compound & symmetry & system & theory & remark & result \\
\hline
α-cristobalite SiO₂(101) surface with 4.9 single silanol groups per nm² & - & band of the Si-O stretch of OH bonded to Si (one mode per cell) at the reacting site after the step O-H* + RuCp2 → O-Ru(C5H5)* + CpH, supercell cross-section 1.6 nm² & rev-vdW-DF2 & such values missed their lab check in r2SCAN+rVV10; the product may have lower forms & wave number (harmonic) 893 cm-1 \\
B interface diffusion at the Rh(111) ∥ α-Al₂O₃(0001) CSL interface (Al-terminated) & - & domain-matched at 3:1 surface unit cells, 30° twist, Al₂O₃ carrying strains of -2.2% and -2.2% & DFT-r2SCAN & this method missed its lab check; an idealized interface; the cell's two interfaces act on each other across the thin layer & interstitial B migration energy along [1̄01] 1.27 eV; interstitial B migration energy along [12̄1] 1.27 eV \\
the reaction Ir(CH2CHCHCH2)(Cp)* → Ir(CH2CHCCH2)(Cp)* + H* on Ir(111) precovered with 1.9 (Cp) per nm² & - & 1.61 nm² cell & RPBE//rev-vdW-DF2 & the layer has a lower arrangement that the search missed; any barrier to entering the layer is left out & TS energy vs. gas-phase reactant 1.21 eV \\
Si(100)-(2×1):H,OH (one of each per dimer, OH at the same end of every dimer in a row) & - & band of the Si-O stretch of O bonded to Mo and Si (mixed with the symmetric Mo-O stretch of O bonded to Mo and Si; the higher in wavenumber of 2 such; one mode per cell) at the reacting site after the step O-H* + O-MoO2Cl* → (O)2MoO2* + HCl (earlier: MoO2Cl2 binds at O-H and loses Cl as HCl), supercell cross-section 1.2 nm² & DFT-PBEsol & not checked against measurements; the product may have lower forms; rough, from few k-points & IR intensity per cell summed over both in-plane directions 730 km/mol \\
amorphous In-Ga-Zn oxide (In:Ga:Zn = 2:1:2) & - & Zn atom (neighbours O at 1.92, 1.95 and 2.00 Å; H at 1.64 Å; nearest metal Zn at 2.73 Å; 1.64 Å from the defect) at an O vacancy holding one H (charge 0; as H on metal; the missing O was bonded to 1 In and 3 Zn; nearest metals Zn at 1.8 Å, Zn at 2.3 Å, Zn at 2.3 Å, In at 3.1 Å and Zn at 3.6 Å) & HSE06 on r2SCAN geometries & not checked against measurements; a learned potential made the glass; the isotropic part lacks core polarization; this form is never the stable one in HSE06 & contact hyperfine coupling to the Zn-67 nucleus 21.3 MHz; principal value of A(⁶⁷Zn) with the smallest magnitude 19.4 MHz; ⁶⁷Zn hyperfine principal value (intermediate in magnitude) 20.4 MHz; principal ⁶⁷Zn hyperfine coupling constant of largest magnitude 24.1 MHz \\
cubic La₂O₃ & Ia3̄ & substitutional hafnium impurity at the lanthanum site (Hf_La), Wyckoff 8a site, 6-fold coordinated by O, mean neighbour distance 2.45 Å & DD-RSH-CAM & spin-orbit coupling matters here, and is left out; a less sure level; may be too shallow; less sure for a partly filled d or f shell; r2SCAN misplaces the host's 4f levels; the host's gap may be too wide; this method missed its lab check & ε(+/0) − E_v 5.33 eV; E_c − ε(+/0) 0.89 eV \\
theta-Al₂O₃ & - & substitutional gallium impurity at the aluminum site neighboring an aluminum-site vacancy (Ga_Al–V_Al), charge -2, spin 1/2, on the Al site with 4 O at a mean 1.77 Å and the Al site with 4 O at a mean 1.77 Å, about C1 symmetry, nucleus: Ga with 4 O at 1.82 to 1.88 Å, part of the defect, 6.04 Å from the atom with the most spin & DFT-HSE06 & the isotropic part lacks core polarization & smallest-magnitude principal value of the ⁶⁹Ga hyperfine tensor -0.08 MHz; middle principal value of A(⁶⁹Ga) by magnitude -0.09 MHz; largest-magnitude principal value of the ⁶⁹Ga hyperfine tensor 0.13 MHz \\
ordered AlSb₀.₁₂₅As₀.₈₇₅ & F4̄3m & substitutional fluorine impurity at the antimony site (F_Sb), ordered alloy, chemical potentials referenced to the elemental phases & DFT-HSE06 & not checked against measurements & formation energy with the Fermi level at midgap -2.04 eV; defect charge state q (E_F at midgap) 0.00 e; defect formation energy ΔH_D,q (q = +2, E_F = E_V) -3.30 eV; defect formation energy ΔH_D,q (q = 0, E_F = E_V) -2.04 eV \\
Si₀.₅Ge₀.₅(100)-2×1 with one H saturating the dangling bond of each dimer atom & - & etch step (*Ge)(*Si)(*SiH)GeH + H2O2(g) → (*Ge)(*Si)GeH(OH) + *SiH(OH) (H2O2 breaking the Ge-Si dimer bond), Ge bound before reaction to one H (1.54 Å), two Si (2.40 and 2.46 Å) and another Ge (2.44 Å), of which the 2.46 Å bond breaks, 1.22 nm² in-plane cell & r2SCAN+rVV10 & its k-points omit Γ, so the gap may be too wide; one random arrangement of the alloy & highest occupied level of the slab relative to the vacuum level before reaction -5.06 eV; energy of the lowest unoccupied state of the initial slab, referenced to vacuum -3.38 eV; E_HOMO of the reacted slab (E_vac = 0, any gas product removed) -5.06 eV; vacuum-referenced energy of the slab's lowest unoccupied state after reaction and desorption of any volatile product -3.35 eV \\
Ta/Ti(0001) (single adatom, 3% biaxial compression) & - & - & transition-state theory on PBEsol & not checked against measurements; the program warned about an electronic state; the clean slab's structure differs between functionals; only a scale, as the barrier is under 3 kT & single-path hopping rate in the most favourable direction at 250 °C 6.1e+10 s⁻¹; single-path hopping rate in the most favourable direction at 400 °C 1.1e+11 s⁻¹ \\
β-Ga₂O₃ & - & substitutional calcium impurity at the gallium site neighboring a gallium-site vacancy (Ca_Ga–V_Ga), charge -1, spin 1/2, on the Ga site with 4 O at a mean 1.84 Å and the Ga site with 6 O at a mean 2.00 Å, about C1 symmetry, nucleus: Ga with 5 O at 1.87 to 2.05 Å, 3.85 Å from the atom with the most spin & DD-PBE0 on HSE06 geometries & - & e²qQ/h for ⁶⁹Ga 30.5 MHz; net spin within the atom's Voronoi cell 0.001 electrons \\
bare Ta(110) surface & - & surface Ta atom (bonded to 10 Ta, and to Ga of the adsorbate; level with the adsorbate-free surface's top heavy atom; one of 3 alike) beside the adsorbed product of the step GaMe3 → GaMe2* + Me*, adsorbate coverage of 0.81 per nm² & r2SCAN ΔSCF on r2SCAN+rVV10 geometries & its lab check passed, but had no case like this; the product may have lower forms & Ta 4f7/2 core-level binding energy relative to E_F (calibrated against one experimental peak) 21.97 eV; Ta 4f7/2 BE shift from the substrate signal 0.40 eV; initial-state component of the Ta 4f7/2 binding energy shift with respect to the substrate line 0.52 eV; final-state (screening) contribution to the Ta 4f7/2 binding energy shift from the substrate line -0.12 eV \\
amorphous In-Ga oxide (In:Ga = 1:5) & - & O atom (bonded to 3 Ga at 1.82 to 1.92 Å), defect-free, quenched sample 6 & HSE06 on r2SCAN geometries & such values missed their lab check; a learned potential made the glass & ¹⁷O C_Q 4.20 MHz \\
GaP & F4̄3m & Ni_Ga at the P core of the 90° Shockley partial dislocation, Burgers vector 1/6⟨112⟩, line along ⟨110⟩, glide plane (111), core structure: glide set, with the double-period reconstruction, one defect per 15.4 Å of line & DFT-r2SCAN & not checked against measurements; includes the potential of a charged line, which depends on the cell & ε(-1/-2) − E_VBM,bulk at the core 0.71 eV \\
Sc,V-codoped polar orthorhombic ZrO₂ (Pca2₁) with 9.38% Sc and 9.38% V on the cation sites & - & stress-free, single Zr₂₆Sc₃V₃O₆₄ special quasirandom structure, collective polarization reversal through the Pbcm intermediate with oxygen crossing the cation planes & r2SCAN+rVV10 & - & transition-state cell volume normalized per cation site 32.43 Å³; theoretical energy band gap (at the transition state) 2.13 eV \\
SiF₃–OSiH₃ + H2O (aqueous Si–O cleavage, SiO₂ cluster model) & - & 1 extra explicit H2O, pure water, associative mechanism & DLPNO-CCSD(T)/CBS//B3LYP-D4 plus ωB97M-V/SMD solvation & this method missed its lab check & free energy of the pre-reaction complex with respect to the isolated reactants at 25 °C 20.6 kJ mol⁻¹; Gibbs free energy of the first intermediate (adduct) relative to the separated reactants at 25 °C 24.1 kJ mol⁻¹; relative Gibbs energy of TS2 (2 H transfers, 25 °C, separated reactants = 0) 66.1 kJ mol⁻¹; second-intermediate free energy referenced to the free reactants (adduct, 25 °C) 38.3 kJ mol⁻¹; ΔG(separated reactants → Si-O cleavage TS3) at 25 °C 38.5 kJ mol⁻¹; free energy of the product complex with respect to the isolated reactants at 25 °C 29.0 kJ mol⁻¹ \\
wurtzite ZnO & P63mc & Cu on Zn's site next to Mg on Zn's site, charge +1, spin 1, about C1 symmetry, nucleus: Cu with 4 O at 1.89 to 1.90 Å, part of the defect and with the most spin & PBEsol on HSE06 geometries & transition-metal guests' couplings missed their lab check; much of the isotropic part may be the PAW potential's error; the orbital term is left out, and may be large & Fermi contact contribution to the ⁶³Cu hyperfine coupling -129 MHz \\
H interstitial near the Ge(001) interface with GeO₂ & - & 0.1 Å into the Ge from interface 2, bonded to 1 O at charge +1, bonded to 1 O at charge -1 & TASK & one site in one model; shallow levels aren't counted; the H stays a proton, with its electrons on the stack's own atoms & preferred charge state for a Fermi level at the Ge valence-band edge 1 e; defect charge state with the Fermi level at the Ge conduction band edge -1 e \\
Mg on B's site beside a vacancy of N in free-standing monolayer h-BN & - & - & r2SCAN+rVV10 & - & lowest-energy charge state for a mid-gap Fermi level 0.00 e \\
Si(GeH₃)(OH)₂–GeH₃ + H2O (aqueous Si–Ge cleavage, SiGe cluster model) & - & neat H₂O, associative path, 4 added explicit H₂O & ωB97M-V/C-PCM//B3LYP-D4 & this method missed its lab check; ωB97M-V's barriers for Ge and SiGe are far above those from measured etch rates & Δ‡G at 25 °C (greatest increase from the reactants or any preceding local minimum) 74.6 kJ mol⁻¹; lg(k/s⁻¹) per bond from Eyring theory in pure H2O at 25 °C -0.3 \\
first transition state in the aqueous cleavage of the Si-Si bond of Si(SiH3)2F-SiH3 (a cluster model of silicon) by F⁻ with NH4⁺ & - & 3 further explicit waters, etchant at 1 mol/L, its parts already together, associative path; at this point: Si-F forms & B3LYP-D4/C-PCM & - & Si-Si bond distance (bond to the leaving group) 2.357 Å; imaginary frequency magnitude 57 cm-1; internuclear distance of the nascent Si–F bond 3.274 Å; ∠(incoming group···central atom–leaving group) 79 degrees \\
gaseous As(OH)(OiPr)2 & - & name: hydroxydiisopropoxyarsine & ωB97M-V//ωB97X-D3(BJ) & - & oxygen 2p content of the orbital vacated by vertical electron removal 52 %; arsenic 4p content of the orbital vacated by vertical electron removal 17 %; carbon 2p content of the orbital vacated by vertical electron removal 12 %; arsenic 4s content of the orbital vacated by vertical electron removal 11 %; root-mean-square (RMS) radius of the orbital from which the electron is removed in vertical ionization 2.0 Å \\
the reaction HfNF2* + H* → HfNF* + HF* on Hf/N-terminated HfN(100) & - & - & harmonic transition-state theory on optB88-vdW//rev-vdW-DF2 & the same calculation in rev-vdW-DF2 missed its lab check on barriers; freeing the products takes more than this barrier; the path's real top is probably higher; a lower minimum lies just before the saddle; only an estimate, as no saddle converged; a reactant or product has no intact minimum & log10 k_fwd (s⁻¹ per site, unit coverages) at 200 °C -16.0; log10 k_fwd (s⁻¹ per site, unit coverages) at 300 °C -10.8; log10 k_fwd (s⁻¹ per site, unit coverages) at 400 °C -7.1 \\
clean (111) facet of bixbyite-structured In₂O₃ & - & C atom (bonded to 3 H and N; 4.9 Å above the adsorbate-free surface's top heavy atom; one of 2 alike) of intact adsorbed Hf(NEtMe)4, adsorbate coverage of 0.56 per nm² & HSE06 ΔSCF on r2SCAN+rVV10 geometries & not checked against measurements & carbon 1s core-electron binding-energy shift relative to C bonded to 3 H and N in gaseous Hf(NEtMe)4, averaged over 4 such atoms -0.21 eV \\